Simulation summary

We ran r2SCAN on a neutral manganese monovacancy in MnCo₃Si₆ (No. 164) and found that its total magnetic moment difference (cell with one vacancy minus perfect cell) is 0.00 μB.
When a neutral tellurium monovacancy in Mg₄Zn₂As₂Te₃ (No. 119) is calculated with r2SCAN+rVV10, the total magnetic moment difference (cell with one vacancy minus perfect cell) is 0.00 μB.
We ran r2SCAN+U on a neutral titanium monovacancy in K₂TiCl₄ (No. 15) and found that its total magnetic moment difference (cell with one vacancy minus perfect cell) is 4 μB.
We ran r2SCAN on a neutral O vacancy in PbZrO4 (Cmmm) and found that its total magnetic moment difference (cell with one vacancy minus perfect cell) is 0.00 μB.
We ran r2SCAN on a neutral platinum monovacancy in Mg₃₀Pt₁₇Zn₂ (No. 115) and found that its total magnetic moment difference (cell with one vacancy minus perfect cell) is 0.00 μB.
When a neutral cobalt monovacancy in CoCuAl₂ (No. 225) is calculated with r2SCAN, the total magnetic moment difference (cell with one vacancy minus perfect cell) is 1.29 μB.
We ran r2SCAN on a neutral N vacancy in MnTiN2 (R-3m) and found that its total magnetic moment difference (cell with one vacancy minus perfect cell) is 0.48 μB.
When a neutral nitrogen monovacancy in Ti₁₃Ta₂NbN₁₆ (No. 123) is calculated with r2SCAN, the total magnetic moment difference (cell with one vacancy minus perfect cell) is 0.00 μB.